First-principles data

r²SCAN+rVV10 run on Be2 Co1 Ni1 in P4/mmm, no. 123 finished: net moment = 0.0 μB/atom
Boltzmann equation in PET-OMat, on a structure that the potential relaxed and DFT didn't run on Fe2 Hg1 O4 in Fd3̄m, no. 227, temperature: 300, grain: 50 finished: mean width of the phonons, as a share of their frequency, at 300 K by the Boltzmann equation in a learned potential = 3.39 %, share of the lattice thermal conductivity that is tunnelling between modes at 300 K by the Boltzmann equation in a learned potential = 13.63 %, share of the heat-carrying phonons' scattering that is by four-phonon collisions at 300 K by the Boltzmann equation in a learned potential = 8.5 %, free path beyond which half of the heat is carried at 300 K by the Boltzmann equation in a learned potential = 5.8 nm
DFT-r2SCAN run on (100)-oriented B4 Ir1 Os2 Rh1 Sr1 surface in P2, no. 3 finished: surface energy = 2.0 J/m2
DFT-r2SCAN run on Br6 I8 Pt7 in Cmce, no. 64 finished: volume = 34 Å³/atom
r²SCAN+U run on Mg1 Ni3 O4 in Pm3̄m, no. 221 finished: volume = 9 Å³/atom
r²SCAN+rVV10, with independent particles run on Sb1 Se1 Te1 in C2/m, no. 12 finished: film's extinction coefficient k at 193 nm = 1.53, film's refractive index n at 193 nm = 1.06
r²SCAN with the coupling to phonons run on Ru4 Si3 Zn1 in P4/nbm, no. 125, spin-orbit: if heavy finished: Sommerfeld coefficient γ in r2SCAN, with any correction for spin-orbit coupling = 7.50 mJ/(mol K²)
DFT-HSE06 run on B9 Ca1 Cr1 Na2 P15 Re2 in Cm, no. 8 finished: net moment = 0.0 μB/atom
r²SCAN+U run on Fe1 O3 Rh1 in R3c, no. 161 finished: density = 6.61 g/cm³, energy above competing phases = 3 meV/atom
r²SCAN+U run on pyrite-type MgO₂ finished: density = 3.31 g/cm³; vs measured: density 3.3 g/cm³
DFT-r2SCAN run on Tb2Sc2Ge2H3 in I4/mmm (remark: 4f moments left out) finished: largest atomic moment = 0.14 μB, magnetisation = 0.04 T, size of the spin polarisation at Fermi level = 61 %, lead of parallel spins over the best other order = 17 meV per magnetic atom
r²SCAN+rVV10 run on Li1 Te4 Ti2 in P3̄m1, no. 164 (remark: the magnetic order is undecided) finished: largest atomic moment = 0.54 μB, magnetisation = 0.07 T, size of the spin polarisation at Fermi level = 88 %, lead of parallel spins over the best other order = 0.0 meV per magnetic atom